Computed values

- ScSbSe2Te [R3m]: PBE+D3(BJ) B0 43 GPa
- ordered NiGe0.5Si0.5 [Pmn21]: GGA-PBE B0 148 GPa
- PtNiSi [I-4m2]: PET-OMat-S (machine-learned potential) B0 183 GPa
- ordered In1.5Ga0.5NAs [Cmm2]: MACE-MPA-0 (machine-learned potential) B0 77 GPa
- IrPtGeSi [Pm]: PET-MAD-S 1.6 (machine-learned potential) B0 161 GPa
- PdPtSn8 [C222]: PET-OMAD-S (machine-learned potential) B0 65 GPa
- ordered Cs0.5Rb0.5O3Cl [R3m]: PBE+D3 (remark: doubtful: it relaxed to a cell whose proportions differ from the given one's by over 8%) B0 22 GPa
- Ti2NbVSi8 [C222]: PET-OMAD-S (machine-learned potential) B0 151 GPa
- fcc lithium: rSCAN B0 13 GPa [experimental value: Li (Im-3m): bulk modulus = 11.6 GPa (300 K)]
- PdNiGeSi [Pmc21]: PET-OMat-S (machine-learned potential) B0 138 GPa
- LaScSi2O7 [C2]: MACE-MPA-0 (machine-learned potential) B0 133 GPa
- Ge5C3 [P-43m]: PET-OMAD-S (machine-learned potential) B0 132 GPa
- ordered Co2As0.75P0.25 [Pm]: PET-OMat-S (machine-learned potential) B0 165 GPa
- TiWO5 [Pmn21]: MACE-MPA-0 (machine-learned potential) B0 146 GPa
- Ni2GaSb [Pmn21]: PET-OMat-S (machine-learned potential) B0 98 GPa
- Y2ZnS4 thiospinel: PET-OMat-S+D3(BJ) (machine-learned potential) B0 71 GPa
- cubic perovskite strontium stannate: rigid-ion Morse (force field) B0 155 GPa
- Rb2MnHgF6 [Fm-3m]: PET-OMat-S (machine-learned potential) B0 52 GPa
- Mo3Se2S4 [P1]: GFN1-xTB (tight binding) (remark: doubtful: it relaxed to a cell whose proportions differ from the given one's by over 8%) B0 51 GPa
- T2-phase sodium niobate: MACE-MPA-0+D3(BJ) (machine-learned potential) B0 138 GPa [experimental value: NaNbO3 (Pbcm): bulk modulus = 157.5 GPa (298 K)]
- zinc-blende InP [F-43m]: GFN1-xTB (tight binding) B0 68 GPa [experimental value: bulk modulus = 72.5 GPa]
- ordered ScAl0.5In0.5O3 [Cm]: MACE-MPA-0 (machine-learned potential) B0 79 GPa
- Hg2AsI [R3m]: PET-OMAD-S (machine-learned potential) B0 28 GPa
- Sr4TeS3 [Pm-3m]: r²SCAN B0 46 GPa
- ordered Ga0.6Al0.4As0.2Sb0.8 [Imm2]: SevenNet-0 (machine-learned potential) B0 47 GPa
- VAg3 [Pm-3m]: MACE-MPA-0 (machine-learned potential) B0 73 GPa
- Cu3AgI4 [P-43m]: WC B0 47 GPa
- ordered Ta1.5Nb0.5VAs0.5P2.5 [Cm]: MACE-MPA-0 (machine-learned potential) B0 197 GPa
- K2Ag2TiTe4 [P42/mcm]: PET-OMat-S+D3(BJ) (machine-learned potential) B0 25 GPa
- Al3Ag [Pm-3m]: MACE-MPA-0 (machine-learned potential) B0 78 GPa
- Al3As2P [Cmc21]: r2SCAN+D3(BJ)-ATM B0 83 GPa
- InGaAl2O6 [Cm]: MACE-MPA-0 (machine-learned potential) (remark: doubtful: it relaxed to a cell whose proportions differ from the given one's by over 8%) B0 148 GPa